Computed values

formula; symmetry; theory; density of states within about 0.2 eV of the Fermi level [states/eV per atom]; mean Fermi velocity [10⁵ m/s]
CoCuIn₂; Fm3̄m; PW91; 0.582; 5.523